* Pca21-phase HfO₂ doped with 3.12% La and 3.12% Sc (cation-site basis) and containing 1.56% compensating O vacancies (O-site basis), no applied stress, random alloy modelled by one Hf₃₀LaScO₆₃ SQS, single-domain, axis convention: 1 the longest axis, 3 parallel to P on the fluorite-referenced branch: DFT-r2SCAN (remark: not checked against measurements) elastic stiffness C44 92 GPa, elastic stiffness C55 85 GPa, elastic stiffness C66 122 GPa
* polar orthorhombic (Pca21) HfO₂ with Lu on 18.8% of the cation sites and compensating vacancies on 4.69% of the O sites, no applied stress, random alloy modelled by one Hf₂₆Lu₆O₆₁ SQS, single-domain, axis convention: 1 the longest axis, 3 parallel to P on the fluorite-referenced branch: DFT-HSE06 (remark: not checked against measurements; the polar phase is strongly distorted; a more distorted form of the stress-free polar phase is lower) elastic stiffness C44 65 GPa, elastic stiffness C55 57 GPa, elastic stiffness C66 86 GPa
* polar orthorhombic (Pca21) HfO2 with Al on 6.25% of the cation sites, Ce on 3.12% of the cation sites and compensating vacancies on 1.56% of the O sites, stress-free, one quasi-random Hf29Al2CeO63 cell, single domain, axis 1 the long one and 3 along the polarization as counted from fluorite: DFT (LDA) (remark: not checked against measurements) elastic stiffness C44 85 GPa, elastic stiffness C55 72 GPa, elastic stiffness C66 119 GPa
* Pca2₁ HfO₂, biaxially strained (-3%) (111) film, monodomain state, direction 1 the long axis and direction 3 the polar axis, with P measured from fluorite: r²SCAN+rVV10 (remark: not checked against measurements) elastic stiffness C44 103 GPa, elastic stiffness C55 113 GPa, elastic stiffness C66 157 GPa
* polar orthorhombic (Pca21) HfO2 with La on 12.5% of the cation sites, Ti on 6.25% of the cation sites and compensating vacancies on 3.12% of the O sites, stress-free, one quasi-random Hf26La4Ti2O62 cell, single domain, axis 1 the long one and 3 along the polarization as counted from fluorite: DFT-PBEsol (remark: not checked against measurements; the polar phase is strongly distorted) elastic stiffness C44 66 GPa, elastic stiffness C55 26 GPa, elastic stiffness C66 76 GPa
* polar orthorhombic (Pca21) HfO2 with La on 6.25% of the cation sites, Y on 6.25% of the cation sites and compensating vacancies on 3.12% of the O sites, stress-free, one quasi-random Hf28La2Y2O62 cell, single domain, axis 1 the long one and 3 along the polarization as counted from fluorite: DFT-HSE06 (remark: not checked against measurements) elastic stiffness C44 68 GPa, elastic stiffness C55 62 GPa, elastic stiffness C66 88 GPa
* Pca21-phase Hf₀.₅Zr₀.₅O₂ doped with 6.25% Ga and 6.25% Sc (cation-site basis) and containing 3.12% compensating O vacancies (O-site basis), no applied stress, random alloy modelled by one Hf₁₄Zr₁₄Ga₂Sc₂O₆₂ SQS, single-domain, axis convention: 1 the longest axis, 3 parallel to P on the fluorite-referenced branch: DFT-PBEsol (remark: not checked against measurements; a more distorted form of the stress-free polar phase is lower) elastic stiffness C44 66 GPa, elastic stiffness C55 59 GPa, elastic stiffness C66 91 GPa
* Pca2₁ Hf₀.₅Zr₀.₅O₂, single-domain (111) epitaxial film at 0% in-plane biaxial strain, single Hf₁₆Zr₁₆O₆₄ SQS, 1 ∥ long axis, 3 ∥ polarization defined relative to the fluorite phase: DFT-PBEsol (remark: not checked against measurements) elastic stiffness C44 87 GPa, elastic stiffness C55 89 GPa, elastic stiffness C66 128 GPa